crystal & space group & theory & modulus of rigidity [GPa] & Young modulus [GPa] \\
\hline
NiB (nickel monoboride) & P4$_{2}$/nmc, no. 137 & DFT-r2SCAN & 117 & 308 \\
SbTe$_{2}$ & C2/m, no. 12 & r2SCAN+D4 & 11 & 28 \\
As$_{16}$AuCo$_{7}$O$_{48}$ & P1, no. 1 & r2SCAN+U & 79 & 204 \\
CuGeRbS$_{3}$ & C2/c, no. 15 & DFT-r2SCAN & 16 & 42 \\
O$_{7}$Th$_{4}$ & Fd$\bar{3}$m, no. 227 & r2SCAN+rVV10 & 85 & 221 \\
NaGdOs3Si3 & P4/nmm & DFT-r2SCAN & 56 & 140 \\
La$_{2}$Se$_{3}$ (lanthanum(III) selenide) & I$\bar{4}$2d, no. 122 & r2SCAN+rVV10 & 33 & 83 \\
Ge$_{5}$Sb$_{5}$Ti$_{4}$W & Fmmm, no. 69 & DFT-r2SCAN & 46 & 118 \\
B$_{2}$GeRe$_{5}$ & I4/mcm, no. 140 & DFT-r2SCAN & 84 & 232 \\
BiKSTe & F$\bar{4}$3m, no. 216 & r2SCAN+rVV10 & 22 & 55 \\
Al$_{2}$Ga$_{8}$Mg$_{3}$P$_{16}$Sn$_{3}$ & P$\bar{4}$2c, no. 112 & DFT-r2SCAN & 43 & 110 \\
LaAg3O6 & P21/m & DFT-r2SCAN & 37 & 98 \\